First-principles data

At the PBE level, In₂GaAlO₆ [P6̄m2] ((112̄0) in-plane biaxial strain of +3%, no out-of-plane cell relaxation) shows a mean biaxial stress (tension positive) of 10.25 GPa. At the PBE level, Ba2ZrTiO6 [P4/mmm] (-4.5% biaxial strain in the (001) plane) shows a mean biaxial stress (tension positive) of -18.22 GPa. At the rev-vdW-DF2 level, CuBiSeCl2 [Cmcm] (+0.8% biaxial strain in the (001) plane) (remark: doubtful) shows a mean biaxial stress (tension positive) of 0.490 GPa. According to PET-OMat-S (machine-learned potential), KGdIr₂Se₆ [P4/mmm] (under biaxial strain of +1.2% in the (001) plane) has a mean biaxial stress (tension positive) of 1.119 GPa. At the PBEsol level, AuSn₂Sb₂ [Aea2] (under biaxial strain of +2% in the (001) plane) shows a mean biaxial stress (tension positive) of 1.574 GPa. According to r²SCAN, SiGe2N4 [P21/m] (+1.5% biaxial strain in the (001) plane, other dimensions held) has a mean biaxial stress (tension positive) of 7.251 GPa. According to r²SCAN, cubic yttrium(III) oxide [Ia3̄] ((001) in-plane biaxial strain of +2.4%, no out-of-plane cell relaxation) has a mean biaxial stress (tension positive) of 7.282 GPa. At the PBE level, PdAuSn8 [C222] (-1% biaxial strain in the (001) plane) shows a mean biaxial stress (tension positive) of -0.925 GPa. According to PBE, Co₂PdNi₄ [R3̄m] (under biaxial strain of +2.4% in the (0001) plane) has a mean biaxial stress (tension positive) of 8.295 GPa. According to rev-vdW-DF2, WMoTe₄ [P6̄m2] (under biaxial strain of -1.5% in the (0001) plane) has a mean biaxial stress (tension positive) of -2.413 GPa. At the PBEsol level, Ge₃Si [P3m1] (under biaxial strain of +2.4% in the (0001) plane) shows a mean biaxial stress (tension positive) of 3.774 GPa. At the PBE level, MgZnSiGeO₆ [R3] (under biaxial strain of +3% in the (0001) plane) shows a mean biaxial stress (tension positive) of 12.79 GPa.